Computed values

BeCdSe2 [I-42d], (110) surface, 6.0 Å film
functional: DFT-PBEsol
ionisation energy: 6.00 eV

AgLa2P2O [C2/m], (110)-oriented surface, thickness t = 12.1 Å
functional: r2SCAN+D3(BJ)
ionisation energy: 3.10 eV

CoMg2Br6 [P-31m], 2D form, thickness of 2 layers
functional: DFT-HSE06
ionisation energy: 7.83 eV

CaLi2I4 [C2/m], (010)-oriented surface, thickness t = 11.4 Å
functional: DFT-HSE06
ionisation energy: 6.53 eV

Al4PAs2Sb [I-42m], (100)-oriented surface, thickness t = 14.4 Å
functional: DFT-HSE06
ionisation energy: 5.30 eV

Hf5S8Se2, 2D form
functional: DFT (LDA)
ionisation energy: 6.25 eV

Bi2Na3K3 [P3m1], (11-20)-oriented surface, thickness t = 11.3 Å
functional: DFT-PBEsol
ionisation energy: 3.01 eV

PtSnTiS6 [R3], 2D form, thickness of 2 layers
functional: HSE06+D3
remark: doubtful: the cells may differ in a second way, such as a distortion that only some of them made, so their differences needn't come from the stated change
ionisation energy: 7.03 eV